Simulation summary

r2SCAN+D3(BJ) predicts that Ac₂SeSBr₂ (P4̄m2) (remark: doubtful: it includes the strain energy of another functional's geometry) has a ΔH_mix relative to AcSBr (P4/nmm) and AcSeBr (P4/nmm) of 10.81 meV/atom.